Formula & Symmetry & Method & Remark & Magnetic moment [μB/atom] \\
\hline
Cs2Cl & P-3m1, No. 164 & vdW-DF3-opt2 & - & 0.0 \\
K2Na2ZnAs2 & R-3m & r²SCAN+rVV10 & - & 0.0 \\
HfBeSi & P63/mmc, No. 194 & DFT-r2SCAN & - & 0.0 \\
Ca3Fe2O7 & P21, No. 4 & DFT-r2SCAN & the magnetic order is undecided & 0.0 \\
Cu3V4WO16 & P-1, No. 2 & r²SCANh & the magnetic order is undecided & 0.0 \\
ZnSc8Hf6N15 & C2/m, No. 12 & DFT-r2SCAN & - & 0.0 \\
Mo4O11F & Pc & r²SCAN+U & - & 0.0 \\
LiY4Mg3 & Pmmm & r²SCAN+rVV10 & - & 0.0 \\